DFT (r2SCAN) predicts that Cu4ZnAl (C2/m) (+0.75% biaxial strain in the (100) plane) (remark: doubtful: it relaxed to a cell whose proportions differ from the given one's by over 8%) has a wavenumber of the lowest-lying optical phonon at the Brillouin zone centre (negative if imaginary) of 111.4 cm^-1.
SevenNet-0 (machine-learned potential) predicts that W₇Cu (C2/m) has a wavenumber of the lowest-lying optical phonon at the Brillouin zone centre (negative if imaginary) of 40.76 cm^-1.
vdW-DF3-opt1 gives SrC2 (C2/m) a wavenumber of the lowest-lying optical phonon at the Brillouin zone centre (negative if imaginary) of 61.87 cm^-1.
PET-OMAD-S (machine-learned potential) gives InGa₂BPN₃ (Cm) a wavenumber of the lowest-lying optical phonon at the Brillouin zone centre (negative if imaginary) of -372.9 cm^-1.
DFT-PBEsol gives Nb₂RuNi (P4/mmm) (using the W₂RuNi cell parameters) a wavenumber of the lowest-lying optical phonon at the Brillouin zone centre (negative if imaginary) of 132.7 cm^-1.
PET-MAD-S 1.6 (machine-learned potential) predicts that Ba2Li3Ge (R-3m) (remark: doubtful: it relaxed to a cell whose proportions differ from the given one's by over 8%) has a wavenumber of the lowest-lying optical phonon at the Brillouin zone centre (negative if imaginary) of 33.21 cm^-1.
hybrid DFT (HSE06) gives AuBi₃O₆ (P2/m) a wavenumber of the lowest-lying optical phonon at the Brillouin zone centre (negative if imaginary) of -30.48 cm^-1.
DFT (r2SCAN) predicts that YPd2Ge2 (I4/mmm) (+1% uniaxial strain along [100], other dimensions held) has a wavenumber of the lowest-lying optical phonon at the Brillouin zone centre (negative if imaginary) of 72.52 cm^-1.
HISS predicts that FeAsTe (P2₁/c) (-2% [010] uniaxial strain) has a wavenumber of the lowest-lying optical phonon at the Brillouin zone centre (negative if imaginary) of 111.7 cm^-1.
DFT-PBEsol predicts that InAl₃P₃Sb (P3m1) (using the InGa₃P₃Sb cell parameters) has a wavenumber of the lowest-lying optical phonon at the Brillouin zone centre (negative if imaginary) of 44.24 cm^-1.
PET-OMat-S (machine-learned potential) predicts that Rh₂CuTi₃ (Cmmm) (using the Rh₂CuAl₃ cell parameters) has a wavenumber of the lowest-lying optical phonon at the Brillouin zone centre (negative if imaginary) of -87.41 cm^-1.
DFT-PBEsol predicts that Sn2SiC (P3m1) (+1% uniaxial strain along [0001]) has a wavenumber of the lowest-lying optical phonon at the Brillouin zone centre (negative if imaginary) of 54.34 cm^-1.